DFT-r2SCAN gives Cr2Ru3Rh4 [P-1, triclinic] an average volume of chromium atoms by Bader partitioning of 9.8 Å3, an average volume of ruthenium atoms by Bader partitioning of 14.5 Å3 and an average volume of rhodium atoms by Bader partitioning of 14.5 Å3.

DFT-r2SCAN gives NbW8 [I4/mmm, tetragonal] a K0 of 302 GPa.

r²SCAN+U gives Na3V(BO3)(PO4) [P2_1/m, monoclinic] a formation enthalpy of -2.5 eV/atom.

DFT-r2SCAN gives V3CoNi2 [P4/mmm, tetragonal] a shear modulus of 78.5 GPa, a Young's modulus of 209 GPa, a Poisson coefficient of 0.33, a mass density of 7.85 g cm⁻³, a bulk modulus B of 206 GPa and an A^U of 4.1.